Calculated properties

4H-SiC (P63mc), interstitial O next to interstitial O, 4H polytype, charge +1, spin 1/2, about Cs symmetry, nucleus: C with 4 Si at 1.87 to 1.90 Å, 2.93 Å from the atom with the most spin, mean of 2 alike by HSE06 (remark: this charge is never the stable one) => isotropic ¹³C hyperfine coupling constant 13.4 MHz, ¹³C anisotropic hyperfine parameter b (A∥ = a + 2b) 2.66 MHz, spin density integrated over the atom's Voronoi cell 0.022 electrons, s-orbital spin population in the atom's PAW sphere 0.002 electrons, p-projected spin magnetization within the atom's PAW sphere 0.013 electrons
carbon (No. 227), interstitial hydrogen atom complexed with the vacancy, charge -1, spin 1, about C3v symmetry, nucleus: C with 3 C at 1.49 to 1.50 Å, with the most spin, mean of 3 alike by PBEsol on HSE06 geometries => isotropic ¹³C hyperfine coupling constant 94.5 MHz, ¹³C anisotropic hyperfine parameter b (A∥ = a + 2b) 25.1 MHz, spin density integrated over the atom's Voronoi cell 0.451 electrons